Calculated properties

Cr2NbSe5S [Cm], uniaxial strain ∥ [010]: -0.5% / r2SCAN+rVV10 / magnetization M 0.58 μB per atom
ErCsSe2 [R-3m], at the lattice parameters of CsErS2 / DFT (PBEsol) / magnetization M 0.74 μB per atom